DFT results

YRuIn3 [#221] was studied in DFT (r2SCAN), where its unscreened free-electron (Drude) plasma energy equals 3.23 eV, its position of the lowest plasmon resonance equals 13.75 eV, its opaque-surface solar absorptance α_sol equals 47 %, its daylight transmission at 10 nm thickness equals 24 % and its avg. Im ε_inter for λ from 800 to 2500 nm equals 25.
Sc2Ni3Al [#194] was studied in DFT (r2SCAN), where its unscreened free-electron (Drude) plasma energy equals 3.60 eV, its minimum principal-axis bare plasma energy ħω_p,min equals 3.06 eV, its position of the lowest plasmon resonance equals 14.17 eV, its localized surface plasmon resonance quality factor −ε_1/ε_2 at 633 nm equals 0.27, its opaque-surface solar absorptance α_sol equals 38 % and its daylight transmission at 10 nm thickness equals 23 %.
BaMg4Pd2 [#136] was studied in DFT (r2SCAN), where its unscreened free-electron (Drude) plasma energy equals 4.43 eV, its minimum principal-axis bare plasma energy ħω_p,min equals 4.03 eV, its position of the lowest plasmon resonance equals 8.52 eV, its localized surface plasmon resonance quality factor −ε_1/ε_2 at 633 nm equals 0.72, its opaque-surface solar absorptance α_sol equals 33 % and its daylight transmission at 10 nm thickness equals 35 %.
Within DFT (r2SCAN), Ca2MgGaN [P4/mmm] is found to have an unscreened free-electron (Drude) plasma energy of 3.16 eV, a minimum principal-axis bare plasma energy ħω_p,min of 1.89 eV, a position of the lowest plasmon resonance of 1.60 eV, a photon-energy span of the clear window above the plasmon of 0.00 eV, an opaque-surface solar absorptance α_sol of 53 % and a daylight transmission at 10 nm thickness of 60 %.